DFT results

Calculations on a RbH(100)/BaHCl(001) junction with r2SCAN+rVV10 with HSE06 band edges yield a valence offset (film less substrate) of 0.76 eV and a conduction offset (film less substrate) of 0.22 eV. Calculations on a CuGaSe2(110)/InGaP2(100) [zincblende (110)] junction with r2SCAN+rVV10 with HSE06 band edges (remark: not checked against measurements) yield a valence offset (film less substrate) of 0.10 eV and a conduction offset (film less substrate) of -0.31 eV. With r2SCAN+rVV10 with HSE06 band edges, we obtain for a Mg2SiO4(100)/HfSiO4(110) junction a valence offset (film less substrate) of 2.76 eV and a conduction offset (film less substrate) of 2.25 eV. Calculations on a ZnGeP2(110)/CaF2(110) junction with r2SCAN+rVV10 with HSE06 band edges yield a valence offset (film less substrate) of 5.31 eV and a conduction offset (film less substrate) of -2.31 eV. With r2SCAN+rVV10 with HSE06 band edges, we obtain for an InTaO4(110)/MgTe2O5(001) junction a valence offset (film less substrate) of -2.31 eV and a conduction offset (film less substrate) of -0.22 eV. Calculations on a ferroelectric orthorhombic HfO2(110)/KHoS2(10-14) junction with r2SCAN+rVV10 with HSE06 band edges (remark: 4f levels left out) yield a valence offset (film less substrate) of -2.12 eV and a conduction offset (film less substrate) of 0.74 eV. Calculations on a cubic GaN(110)/MgWO4(010) junction with r2SCAN+rVV10 with HSE06 band edges yield a valence offset (film less substrate) of 1.90 eV and a conduction offset (film less substrate) of 0.09 eV. Calculations on I-42d ZnGeP2(100) on F-43m GaP(100), fit 2 with r2SCAN+rVV10 with dielectric-dependent hybrid r2SCAN band edges (remark: not checked against measurements) yield a valence offset (film less substrate) of 0.14 eV and a conduction offset (film less substrate) of -0.29 eV. Calculations on a RuGa2(010)/hexagonal CuI(10-10) junction with r2SCAN+rVV10 with HSE06 band edges yield a valence offset (film less substrate) of 1.09 eV and a conduction offset (film less substrate) of -0.92 eV. With r2SCAN+rVV10 with HSE06 band edges, we obtain for an AlN(10-10)/ZnWO4(010) junction a valence offset (film less substrate) of 1.83 eV and a conduction offset (film less substrate) of 3.12 eV. With r2SCAN+rVV10 with HSE06 band edges, we obtain for a SiGe(110)/HfSiO4(101) junction a valence offset (film less substrate) of 3.04 eV and a conduction offset (film less substrate) of -3.24 eV. Calculations on a hexagonal BN(0001)/BaTe2(100) junction with r2SCAN+rVV10 with HSE06 band edges yield a valence offset (film less substrate) of -2.41 eV and a conduction offset (film less substrate) of 2.03 eV.